With PET-OMAD-S (machine-learned potential), we obtain for ordered MgSe0.5Te0.5 (R-3m) (-2.4% (0001) biaxial strain) a volume of 22.2 Å3/atom.

With HSE06 hybrid DFT, we obtain for Y6P3TeS2 (C2/m) a volume of 23.2 Å3/atom.

Calculations on Li4ZrS4 (I-42m) with HSE06 hybrid DFT yield a volume of 22.0 Å3/atom.

Calculations on K2In2As2O (C2/m) with HSE06 hybrid DFT yield a volume of 26.3 Å3/atom.

With AM05, we obtain for NaCuF6 (R-3m) (pressurized to 1.5 GPa) a volume of 11.4 Å3/atom.

Calculations on Mg2LaCu2 (I4/mmm) with r²SCAN+SOC yield a volume of 21.1 Å3/atom.

Calculations on Ta2Nb3CN4 (P-6m2) with BEEF-vdW yield a volume of 11.1 Å3/atom.

Calculations on GaB3P4 (Cm) with PET-OMAD-S (machine-learned potential) yield a volume of 13.5 Å3/atom.